Compound  Symmetry  Case  Functional  Remark  Result
hexagonal BN  -  Al_B-O_N pair, at the measured lattice, charge 0, spin 1/2, about Cs symmetry, nucleus: N with 3 B at 1.44 to 1.47 Å, 1.47 Å from the atom with the most spin, mean of 2 alike  r²SCAN on HSE06 geometries  -  quadrupolar coupling constant CQ for nitrogen-14 -0.52 MHz; spin density integrated over the atom's Voronoi cell 0.054 electrons
GaN(0001) with co-adsorbed H on surrounding sites  -  reaction GeH4(g) + NH2* → NH(GeH3)* + H2(g) (exchange with a surface group; the two bonds swap partners) at a surface Ga atom, 3/4 ML H, with an H-terminated Ga neighbour, 1.05 nm² supercell  transition-state theory on rev-vdW-DF2//r²SCAN+rVV10  not checked against measurements; the surface rearranged as it relaxed  log₁₀ of the rate of crossing the barrier from the gas, per free site, in s⁻¹, at p = 1 Torr and T = 700 °C 2.1; log₁₀ of the rate of crossing the barrier from the gas, per free site, in s⁻¹, at p = 1 Torr and T = 900 °C 2.3; log₁₀ of the rate of crossing the barrier from the gas, per free site, in s⁻¹, at p = 1 Torr and T = 1100 °C 2.4; log10 of the rate constant in s⁻¹ from an intermediate at 700 °C 6.8; log10 of the rate constant in s⁻¹ from an intermediate at 900 °C 7.8; log10 of the rate constant in s⁻¹ from an intermediate at 1100 °C 8.5
osmium silicide OsSi  Pm-3m  free-standing (110) slab, 0.42 nm thick,, 2 atomic layers thick, [001] transport direction, T = 300 K  RPBE on rescaled r²SCAN geometries  not checked against measurements  ballistic-limit G/W 5.70 G₀/nm; G_ballistic/A 1.05 ×10¹⁵ S/m²; ballistic conductance per unit area relative to bulk 2.30; relative conductivity σ/σ_bulk (constant-τ approximation, same τ for both) 0.879
sulfur-modified NiSi(010) (initially bare, 3.5 adsorbed S/nm², Pnma indexing with b as the smallest lattice constant)  -  reaction 1/2 S2(g) → S(surface), 1.13 nm² surface cell  RPBE//r²SCAN+rVV10  not checked against measurements; a rebuilt layer, which a real surface needn't reach; the starting surface has a lower form  mean energy change of the reaction on going from zero to this coverage -2.13 eV; incremental reaction energy, averaged from 0.9 per nm² up to this coverage -2.20 eV
F-terminated m-ZrO2(-111) (18.0 F nm⁻²)  -  reaction Zr(CF3COO)* + F* + CF3COOH(g) → Zr(CF3COO)2* + HF(g) at a top Zr atom (originally bonded to 6 F; already out on the surface, 6.4 Å from its lattice site), rebuilt surface geometry, in-plane cell area 1.33 nm²  RPBE//r²SCAN+rVV10  not checked against measurements; a state may be metastable; the surface has many rebuilt forms, and lower ones may exist; the surface is metastable, as it has a lower form  reaction energy for uptake of the ligand 0.40 eV
Si4O5N2/Si(001)  -  Si dangling bond (backed by three Si, a model of the Pb1 centre) with added S near the interface, 1.1 Å deep in Si, measured from interface 2  hybrid DFT (HSE06)  one site in one model; the passivant also bonds to other atoms  integrated spin density in charge state -1 0.00 Bohr magnetons; d_min of the S atom (bond to Si, q = -1) 2.130 Å; q_IAO(S), charge state -1 -0.46 e
GaAs(110) + 8.9 F/nm² (adsorbed on the bare surface)  -  1.35 nm² surface cell  rev-vdW-DF2//r²SCAN+rVV10  a rebuilt layer, which a real surface needn't reach; r2SCAN+rVV10 missed its lab check on level shifts  vacuum level offset between the modified and unmodified surfaces (modified minus unmodified), referenced to the bulk-like region of the slab 1.29 eV
transition state of the gas-phase reaction Hf(CH3O)(MeCp)2(CH3) + SiH(NH2)3 → HfH(CH3O)(MeCp)(CH3) + Si(NH2)3(cyclo[C(CH3)CHCHCHCH])  -  singlet path; second reactant: a molecular model of a hydride on nitride; surface modeled: silicon nitride  ωB97X-D3(BJ)  another of the model's groups binds in the highest saddle, which may lie too low  magnitude of the imaginary vibrational frequency 188 cm⁻¹; r(Hf–Si) for the extra bond linking the two reactants 3.08 Å; Mayer bond order of the additional Hf–Si bond between the two reactants 0.22; r(Hf–N) for the extra bond linking the two reactants 2.31 Å; Mayer bond order of the additional Hf–N bond between the two reactants 0.53; Hirshfeld charge of the first reactant fragment -0.02 e
the reaction CH3F* → CH3* + F* on Mo/Si-terminated tetragonal MoSi2(110)  -  -  rev-vdW-DF2  this method missed its lab check  reaction barrier measured from the adsorbed reactant 0.89 eV; transition-state energy referenced to the vapor-phase reactant 0.47 eV
C interstitial near the SiO2/4H-SiC(1-100) interface  -  0.9 Å into the 4H-SiC from interface 1, bonded to 3 C at charge +2, bonded to 3 C + 1 Si at charge -2  HISS  one site in one model; one charge is only metastable; includes a wider rearrangement of the stack; the defect moves or rebonds away from this site; the same calculation in HSE06 missed its lab check  Et − Ev (-1/-2), 4H-SiC 3.88 eV
zinc indium gallium oxide ZnInGaO4  R3m  Ti_Zn, modeled as ordered, q = +2 defects at 1E20/cm³, no phonon scattering by electrons or holes  PBEsol (partly with r²SCAN force constants) + T-matrix and Boltzmann transport  the same calculation in r2SCAN missed its lab check on dopants that give free carriers; the defect's scattering is probably a little low; the real, disordered material conducts heat much less well  ⟨τph-def⁻¹⟩ at 0.5 THz 0.013 ns⁻¹; ⟨τph-def⁻¹⟩ at 1.5 THz 2.5 ns⁻¹
zinc-blende InP  F-43m  Ru_In, N↑ − N↓ equivalent to 1 μB at q = 0 and 2 μB at q = -1  DD-r²SCAN  such values missed their lab check  relaxation energy in charge state 0, from the equilibrium geometry of charge state -1 0.18 eV; dimensionless Huang–Rhys coupling constant S for the defect relaxing in charge state 0 from its charge -1 geometry 12; energy of the effective phonon mode at charge 0, 1D configuration coordinate for the 0/-1 transition 14 meV; relaxation energy in charge state -1, from the equilibrium geometry of charge state 0 0.18 eV; dimensionless Huang–Rhys coupling constant S for the defect relaxing in charge state -1 from its charge 0 geometry 11; energy of the effective phonon mode at charge -1, 1D configuration coordinate for the 0/-1 transition 14 meV